Simulation summary

| Formula | Space group | Case | Functional | Remark | A_iso(⁶⁹Ga) [MHz] | ⁶⁹Ga anisotropic hyperfine parameter b (A∥ = a + 2b) [MHz] |
|---|---|---|---|---|---|---|
| beta-Ga2O3 | C2/m | Be on Ga's site next to F on O's site, charge +1, spin 1/2, on the Ga site with 4 O at a mean 1.84 Å and the O site with 3 Ga at a mean 1.91 Å, about C1 symmetry, nucleus: Ga with 4 O at 1.82 to 1.87 Å, 3.38 Å from the atom with the most spin | DD-PBE0 on HSE06 geometries | the isotropic part lacks core polarization | -23.5 | 0.43 |
| wurtzite GaN | - | lead-on-gallium substitution, charge 0, spin 1/2, about C3v symmetry, nucleus: Ga with 4 N at 1.93 to 1.95 Å, 6.78 Å from the atom with the most spin, mean of 6 alike | HSE06 | the isotropic part lacks core polarization | 7.31 | 0.37 |
| 4H-SiC | - | gallium-on-silicon substitution paired with a chlorine-on-carbon substitution, 4H polytype, charge +1, spin 1/2, on the hexagonal site of C and the hexagonal site of Si, about Cs symmetry, nucleus: Ga with 3 C at 1.93 Å and 1 Cl at 2.36 Å, part of the defect, 3.9 Å from the atom with the most spin | r²SCAN on HSE06 geometries | rough, as it's sensitive to the k-mesh; the isotropic part lacks core polarization; in a test radical the isotropic part was over 25% off the all-electron value | 5.45 | 0.13 |
| wurtzite AlN | P63mc | Ga on Al's site next to a vacancy of N, charge 0, spin 1/2, about C1 symmetry, nucleus: Ga with 3 N at 1.97 to 2.00 Å, part of the defect and with the most spin | PBEsol on HSE06 geometries | the isotropic part lacks core polarization | 1886 | 49.4 |
| zinc blende GaAs | - | interstitial tungsten, charge +2, spin 1, about C3v symmetry, nucleus: Ga with 4 As at 2.44 to 2.50 Å, 4.69 Å from the atom with the most spin, mean of 3 alike | HSE06 | the isotropic part lacks core polarization | -8.91 | -0.50 |
| zinc blende GaP | - | silicon-on-gallium substitution paired with an oxygen-on-phosphorus substitution, charge -1, spin 1/2, about C1 symmetry, nucleus: Ga with 4 P at 2.37 to 2.39 Å, 4.25 Å from the atom with the most spin | r²SCAN on HSE06 geometries | this charge is never the stable one; the isotropic part lacks core polarization; in a test radical the isotropic part was over 25% off the all-electron value | 194 | 5.11 |
| indium gallium zinc oxide InGaZnO4 | P2/m, No. 10 | vacant gallium site paired with a tungsten-on-indium substitution, Ga and Zn ordered in rows, charge -1, spin 1/2, on the In site with 6 O at a mean 2.19 Å, about C1 symmetry, nucleus: Ga with 5 O at 1.79 to 2.14 Å, 3.62 Å from the atom with the most spin | HSE06 | sensitive to the k-mesh; the isotropic part lacks core polarization | 24.1 | 1.60 |
| rutile (TiO2) | - | gallium-on-titanium substitution paired with a gallium-on-titanium substitution, charge -1, spin 1/2, about C2 symmetry, nucleus: Ga with 6 O at 1.93 to 2.04 Å, part of the defect, 2.04 Å from the atom with the most spin, mean of 2 alike | DD-PBE0 on HSE06 geometries | this charge is never the stable one; the isotropic part lacks core polarization | -54.1 | -0.63 |